First-principles data

Calculations on rhombohedral AgAl$_{3}$ (R$\bar{3}$m) with r²SCAN yield a bulk modulus of 97 GPa. Calculations on Li2CdSn (F-43m) with r²SCAN yield a bulk modulus of 43 GPa. Calculations on tetragonal RhZn$_{3}$ (I4/mmm) with r²SCAN yield a bulk modulus of 151 GPa. With r²SCAN, we obtain for Bi2(SO4)(TeO3)2 (C2/c) a bulk modulus of 40 GPa.